DFT results

At the PBEsol level, TiTaO4 (I-4m2) (+1.6% biaxial strain in the (001) plane, other dimensions held) shows a net spin moment of 0.12 μB per atom.